{"compound": "wurtzite ZnO", "system": "complex of gallium substituting for zinc and sodium substituting for zinc, charge 0, C1 symmetry, further mode above the host's phonon bands: the 2nd highest of 2 calculated, largest on an O with 1 Ga and 3 Zn as neighbours", "method": "r2SCAN", "remark": "the defect has a further local mode, which wasn't calculated", "harmonic vibrational frequency [cm-1]": 605}
{"compound": "near-interfacial In DB backed by one O and two As in the HfO2/InAs(001) heterostructure (In-terminated substrate)", "system": "0.2 Å into the InAs from interface 1, the upper cation-terminated (001) face of InAs against HfO2, Fermi level at the VBM of InAs, against H2 molecules", "method": "HSE06", "remark": "one site in one model; not checked against measurements", "E_form(q = +1) with respect to the H-passivated site [eV]": -0.69, "E_form(q = 0) with respect to the H-passivated site [eV]": 0.31, "E_form(q = -1) with respect to the H-passivated site [eV]": 1.30}
{"compound": "SiH2Cl2* → SiH2Cl* + Cl* (MnP-type RhSi(011), b < a < c, Si-terminated, precovered with 12.6 Si nm⁻²)", "system": "supercell area of 1.58 nm²", "method": "rev-vdW-DF2", "remark": "this method missed its lab check on clean surfaces' barriers; the surface itself rearranges; the search may have missed a lower arrangement of the layer", "reverse activation energy relative to the separately adsorbed products [eV]": 1.32}
{"compound": "surface reaction MoO2(a) → MoO(a) + O(a) on the Si termination of Mo3Si(110) in the presence of 14.8 preadsorbed Si atoms per nm²", "system": "supercell area of 1.35 nm²", "method": "rev-vdW-DF2", "remark": "this method missed its lab check on clean surfaces' barriers; the surface itself rearranges; a ligand has nearly left the adsorbed molecule; the layer has a lower arrangement that the search missed; the saddle has no imaginary mode on a rigid slab; a lower path, on which other bonds change too, may exist; the barrier may be too low, as DFT didn't follow the whole path", "reaction barrier measured from the adsorbed reactant [eV]": 0.40}